Task: estimate the r²SCAN result for BaCuCr2O8 (P-1).
Answer: net magnetic moment μ 0.08 μB/atom

Task: estimate the r²SCAN result for Sc3TiAl8 (R3m, rhombohedral).
Answer: net magnetic moment μ 0.02 μB/atom

Q: What does r²SCAN give for Fe3Ni4Ga (I4/mmm)?
A: The net magnetic moment μ is 1.40 μB/atom.

Q: What does r²SCAN+U give for Li4Ti3V5O16 (P1)?
A: The net magnetic moment μ is 0.32 μB/atom.

Q: What does r²SCAN give for Co5RhS8 (F-43m)?
A: The net magnetic moment μ is 0.00 μB/atom.

Task: estimate the r²SCAN result for NbFePt6 (P4/mmm, tetragonal).
Answer: net magnetic moment μ 0.00 μB/atom

Task: estimate the r²SCAN result for Co3Rh2Pt2 (C2/m, monoclinic).
Answer: net magnetic moment μ 1.19 μB/atom

Task: estimate the r²SCAN result for Cr2VS4 (Cm, monoclinic).
Answer: net magnetic moment μ 0.00 μB/atom

Task: estimate the r²SCAN+rVV10 result for Ra4US6 (R-3c).
Answer: net magnetic moment μ 0.18 μB/atom

Task: estimate the r²SCAN result for HfFe6Ge6 (Immm, orthorhombic).
Answer: net magnetic moment μ 0.00 μB/atom

Q: What does r²SCAN give for Y13Ag2 (P-1, triclinic)?
A: The net magnetic moment μ is 0.22 μB/atom.

Task: estimate the r²SCAN result for LaTcO4Cl (C2/m, monoclinic).
Answer: net magnetic moment μ 0.00 μB/atom